DFT results

Crystal; Symmetry; System; Theory; Density of states within about 0.2 eV of the Fermi level [states/eV per atom]
HfNbAu; P4/nmm; -; MS0; 0.766
Ti4MoCo3; P4/mmm; (110) face, 10.7 Å film; DFT-PBEsol; 0.876
Ag4Al3; -; (100) film, about 11 Å thick ({211} on the underlying cubic axes), with Li for the outermost Ag; DFT-PBEsol; 0.311
TaNiCu; P-6m2; (11-20) face, 10.3 Å film; rMS-RPBEl; 0.894